DFT results

Within B3LYP-D4/C-PCM with 12 explicit outer waters, aqueous [Sb(C2H3O2)(OH)5]⁻ (octahedral, singlet, ligand bound by 1 carboxyl O; ligand, in any protonation state: acetate) is found to have a mean bond length from Sb to the ligand's carboxyl O of 2.105 Å, a mean bond length from Sb to hydroxide of 2.008 Å, a number of hydrogen bonds donated to the outer waters of 4 and a number of hydrogen bonds accepted from the outer waters of 6.